Ti5Sn3H8 (titanium tin hydride) (P4/mmm, #123)
functional: r2SCAN
formation energy: -0.43 eV per atom

CaMgSi (P63/mmc)
functional: r2SCAN
crystal density: 2.24 g/cm3
decomposition energy (negative if stable): 94 meV/atom
E_coh per atom: 3.24 eV per atom
total density of states (TDOS) at EF: 0.10 per eV per atom